DFT results

At the r²SCAN level, the (101̄0) surface of CaNi₅ intermetallic [P6/mmm] (without spin polarization) shows a surface energy of 1.87 J/m².

At the r2SCAN+rVV10 level, the (023) surface of Y₆GeS₄ [Cmcm] shows a surface energy of 1.21 J/m².

At the r²SCAN level, the (112) surface of Sr₂BeP₂ (strontium beryllium phosphide) [Cmc2₁] shows a surface energy of 0.75 J/m².

According to r2SCAN+rVV10, the (100) surface of BeSiAsP [I2₁2₁2₁] has a surface energy of 1.36 J/m².

According to r²SCAN, the (010) surface of Ag₂BaSiS₄ [I222] has a surface energy of 0.35 J/m².

At the r2SCAN+rVV10 level, the (31-1) surface of BaTe2F10 [C2/c] shows a surface energy of 0.34 J/m².

According to r²SCAN, the (213̄0) surface of MgPtCd intermetallic [P6₃/mmc] has a surface energy of 1.07 J/m².

At the r²SCAN level, the (101̄1) surface of Cd₂SnO₄ (cadmium tin oxide) [R3̄] shows a surface energy of 0.78 J/m².

According to r2SCAN+rVV10, the (101̄4) surface of MgSb₄Te₇ [P3̄m1] has a surface energy of 0.41 J/m².

At the r²SCAN level, the (113) surface of Ba₅Rh₁₄B₁₀ (barium rhodium boride) [Fmmm] shows a surface energy of 1.23 J/m².

According to r²SCAN, the (112̄1) surface of AgLa₃SiS₇ [P6₃] has a surface energy of 0.69 J/m².

According to r²SCAN, the (11-20) surface of Sr3V2O8 [R-3m] has a surface energy of 0.79 J/m².

According to r²SCAN, the (02-21) surface of Pd20Te7 [R-3] has a surface energy of 0.89 J/m².

At the r²SCAN level, the (210) surface of ordered MgSiAs₁.₅P₀.₅ [C2] shows a surface energy of 0.79 J/m².

At the r²SCAN level, the (131̄) surface of Zr₃Sn₄Sb₂ (zirconium tin antimonide) [C2] shows a surface energy of 0.96 J/m².

At the r²SCAN level, the (100) surface of CdCu₂GeTe₂Se₂ [C2] (remark: may be polar) shows a surface energy of 0.63 J/m².

At the r²SCAN level, the (210) surface of Sc₃CdN (scandium cadmium nitride) [Pm3̄m] shows a surface energy of 1.86 J/m².

At the r²SCAN level, the (210) surface of Rh2O3(II)-type Ga₂O₃ shows a surface energy of 1.17 J/m².

At the r²SCAN level, the (112) surface of KMoN2 [I-42d] shows a surface energy of 0.67 J/m².

According to LDA, the (112) surface of NbPdSi (niobium palladium silicide) [Pnma] has a surface energy of 2.33 J/m².

At the vdW-DF3-opt2 level, the (0001) surface of InSb₂Te₄ [R3̄m] shows a surface energy of 0.22 J/m².

According to r2SCAN+U, the (0001) surface of NiLiBO₃ [P6̄] has a surface energy of 1.16 J/m².

According to r²SCAN, the (311) surface of YMgCu₄ intermetallic [F4̄3m] has a surface energy of 1.44 J/m².

At the r2SCAN+rVV10 level, the (101) surface of RbSb (rubidium antimonide) [P2₁/c] shows a surface energy of 0.25 J/m².